Simulation summary

Task: estimate the MACE-MPA-0+D3(BJ) (machine-learned potential) result for In substituting for Pb in BaPb2C2O6F2 in R-3m (1 in 8).
Answer: substitution energy E_sub 1.1 eV

Q: What does GGA-PBEsol give for substitutional lead on the boron site in c-BN (1 out of 27)?
A: The theoretical largest eigenvalue gap in the neighborhood of the Fermi level is 3.641 eV and the theoretical HOMO-LUMO gap is 0.000 eV.
In the lab, undoped BN (zincblende, F-43m) shows a band gap of 6.4 eV (300 K).

Q: What does HSE give for the (110) orthorhombic CsUAgSe3 surface in Cmcm (4.0 Å thick)?
A: The ionization energy is 5.1 eV.

Task: estimate the SCAN+rVV10 result for a sheet of trigonal Mg2SeI2 in P-3m1 (1-layer).
Answer: electron affinity (EA) 3.3 eV

Q: What does HSE give for a neutral missing platinum atom (site 2 of 3) in tetragonal Ca2Pt4ZnSi3 in P-4m2 (supercell size: 40 atoms)?
A: The electronic DOS in a window of about ±0.4 eV centered on the Fermi energy is 0.394 states/eV per atom.

Q: What does SCAN+rVV10 give for the neutral indium self-interstitial in rhombohedral Sc2InN in R-3m (supercell size: 28 atoms)?
A: The electronic DOS in a window of about ±0.4 eV centered on the Fermi energy is 0.407 states/eV per atom.

Q: What does HSE give for the (11-20) rhombohedral CsSrBr3 surface in R-3 (8.1 Å thick)?
A: The theoretical minimum vertical band gap is 5.378 eV.

Q: What does HSE give for the (001) monoclinic Zr2IrP surface in P2_1/m (21.2 Å thick)?
A: The electronic DOS in a window of about ±0.2 eV centered on the Fermi energy is 0.416 states/eV per atom.

Task: estimate the GGA-PBEsol result for orthorhombic Hf3SiO8 in Immm.
Answer: incompressibility 233 GPa

Task: estimate the r²SCAN+rVV10 result for the (101) surface of TiZn in P4/mmm (9.0 Å film).
Answer: electronic DOS in a window of about ±0.2 eV centered on the Fermi energy 1.236 states/eV per atom

Task: estimate the r²SCAN result for a (100) film of PdZrAs2 (thickness t ≈ 8 Å (ordered-cell indices), Zn substitution at the outermost Pd sites).
Answer: theoretical band gap 0.0 eV

Task: estimate the r²SCAN result for the (11-20) surface of InGaNAs in P3m1 (7.5 Å film).
Answer: electron affinity (EA) 4.5 eV

Q: What does BLYP give for neutral arsenic on the phosphorus site in trigonal Hf4Sb2AsP in P-3m1 (supercell size: 32 atoms)?
A: The electronic DOS in a window of about ±0.4 eV centered on the Fermi energy is 0.278 states/eV per atom.

Task: estimate the AM05 result for Ga2GeSe in I-42d.
Answer: theoretical band gap 0.3 eV

Q: What does GW (G0W0 from r²SCAN) give for tetragonal CaZrV2O8 in I-4m2?
A: The theoretical minimum vertical band gap is 4.543 eV.

Task: estimate the DFT-LDA result for CsLiHgF6 in P312.
Answer: theoretical band gap 0.0 eV

Q: What does HSE give for monoclinic NiSiO3 in C2/c?
A: The lattice parameter a is 10.01 Å, the lattice parameter b is 8.814 Å and the c is 5.307 Å.

Q: What does MACE-MPA-0 (machine-learned potential) give for substitutional gold on the cobalt site in tetragonal CoNi3Al4 in P4/mmm (1 out of 8)?
A: The substitution energy E_sub is 1.1 eV.

Task: estimate the HSEsol result for the (001) monoclinic Ni8Ga2Sb surface in C2/m (10.9 Å thick).
Answer: theoretical band gap 0.0 eV

Q: What does r²SCAN give for the (10-10) hexagonal Y3PdAl3Si2 surface in P-62m (5.9 Å thick)?
A: The theoretical band gap is 0.0 eV.

Q: What does GGA-PBEsol give for the (110) surface of Zr2Co2Sn in Cmmm (7.4 Å film)?
A: The electronic DOS in a window of about ±0.2 eV centered on the Fermi energy is 0.803 states/eV per atom.

Q: What does PET-OMat-S (machine-learned potential) give for tetragonal TiTaIr2 in P4/mmm?
A: The V/N is 16 Å³/atom.

Q: What does vdW-DF-cx give for hexagonal AuBi in P6_3/mmc?
A: The electronic DOS in a window of about ±0.4 eV centered on the Fermi energy is 0.407 states/eV per atom.

Q: What does MACE-MPA-0 (machine-learned potential) give for the (100) tetragonal W2CoPt surface in I4/mmm (9.4 Å thick)?
A: The γ_surf is 2.9 J m-2.